First-principles data

Calculations on the ruthenium cobalt nickel silicide RuCoNi2Si8 in P4mm, #99 with PBE yield a density of electronic states g(E) within roughly 0.4 eV on either side of the Fermi level of 0.286 states/eV per atom.
Calculations on δ-MoN in P63mc, #186 (ε_biax = +1.6% in the (0001) plane, all other strains zero) with r²SCAN yield a density of electronic states g(E) within roughly 0.4 eV on either side of the Fermi level of 0.360 states/eV per atom and an avg. in-plane stress (+ = tension) of 10.97 GPa.
With PBE, we obtain for IrRh in Pmm2 a density of electronic states g(E) within roughly 0.4 eV on either side of the Fermi level of 1.172 states/eV per atom and a total-energy difference E − E(ordered Pmmm) of -8.498 meV/atom.
Calculations on the magnesium titanium silicide MgTi11Si8 in P4/m, #83 (-1.6% biaxial strain parallel to (001)) with PBEsol yield a density of electronic states g(E) within roughly 0.4 eV on either side of the Fermi level of 0.752 states/eV per atom.
With PBEsol, we obtain for the cobalt germanide Co2Ge in Pnma, #62 a density of electronic states g(E) within roughly 0.4 eV on either side of the Fermi level of 1.063 states/eV per atom, a spin polarization near EF of -16.54 % and a maximum local spin moment of 0.505 Bohr magnetons.
Calculations on the mercury manganese telluride HgMnTe2 in Pmmm, #47 with PBE yield a density of electronic states g(E) within roughly 0.4 eV on either side of the Fermi level of 0.349 states/eV per atom and a maximum local spin moment of 4.123 Bohr magnetons.
Calculations on BiPd in P21/c with PBE yield a density of electronic states g(E) within roughly 0.4 eV on either side of the Fermi level of 0.468 states/eV per atom and a relative energy vs. the Cmc21 polymorph of -3.94 meV/atom.
Calculations on WMo3Te8 in Pm (-1% biaxial strain in the (001) plane) with PBE+D3(BJ) yield a density of electronic states g(E) within roughly 0.4 eV on either side of the Fermi level of 0.346 states/eV per atom, a strain energy Es of 2.519 meV/atom and an avg. in-plane stress (+ = tension) of -1.572 GPa.
Calculations on Ni3PtGeSi in P3m1, #156 with vdW-DF2 yield a density of electronic states g(E) within roughly 0.4 eV on either side of the Fermi level of 0.470 states/eV per atom.
Calculations on the zirconium tantalum niobium nitride ZrTaNbN3 in C2/c, #15 with PBE (remark: doubtful: the cells may differ in a second way, such as a distortion that only some of them made, so their differences needn't come from the stated change) yield a density of electronic states g(E) within roughly 0.4 eV on either side of the Fermi level of 0.346 states/eV per atom and a total-energy difference E − E(ordered Imm2) of -14.34 meV/atom.
With PBEsol, we obtain for Ga2In4As3Sb3 in Amm2, #38 (external pressure of 4.5 GPa) a density of electronic states g(E) within roughly 0.4 eV on either side of the Fermi level of 0.312 states/eV per atom.
With PBEsol, we obtain for the copper titanium sulfide CuTiS2 in R-3m, #166 a density of electronic states g(E) within roughly 0.4 eV on either side of the Fermi level of 0.412 states/eV per atom.